Calculations on HfSnTe3S (Pm, no. 6) with PBE+D3(BJ) yield a lattice parameter along the a axis of 6.427 Å, a cell parameter along the b axis of 3.806 Å, a lattice constant c of 7.152 Å, a density ρ of 6.759 g/cm3, an average nearest-neighbor distance of 2.737 Å and an angle β between the conventional lattice vectors a and c of 90.14 °.

With rev-vdW-DF2, we obtain for a beryllium atom occupying a boron lattice site (site 1 of 2) in BN (P3m1, no. 156) (doped with 25% beryllium and biaxially strained by +1% in the (0001) plane) a lattice parameter along the a axis of 2.536 Å, a lattice constant c of 6.459 Å, a doped-site bond distance d_avg, averaged over the 3 nearest neighbours of 1.464 Å and a ΔV/V (per-atom volumes) of -0.296 %.

Calculations on Bi3SbSe2Te4 (Cm, no. 8) with PBE+D3(BJ) yield a lattice parameter along the a axis of 19.74 Å, a cell parameter along the b axis of 4.275 Å, a lattice constant c of 7.410 Å, a density ρ of 7.585 g/cm3, an average nearest-neighbor distance of 2.991 Å and an angle β between the conventional lattice vectors a and c of 97.17 °.

With DFT (PBEsol), we obtain for Hf2NbN3 (Immm, no. 71) a lattice parameter along the a axis of 3.151 Å, a cell parameter along the b axis of 4.440 Å and a lattice constant c of 9.489 Å.